DFT results

SrNi2SnSb (P4/nmm, tetragonal)
functional: r2SCAN
permittivity at 633 nm (ε1): -4.2
permittivity at 633 nm (ε2): 10

CaPd2Al2 (P4/nmm, tetragonal)
functional: r2SCAN
permittivity at 633 nm (ε1): -13
permittivity at 633 nm (ε2): 8.5

HfTi3Zn2 (P4/mmm, tetragonal)
functional: r2SCAN
permittivity at 633 nm (ε1): -1.8
permittivity at 633 nm (ε2): 21

Sc3Ni2Al (P4/mmm, tetragonal)
functional: r2SCAN
permittivity at 633 nm (ε1): 0.26
permittivity at 633 nm (ε2): 13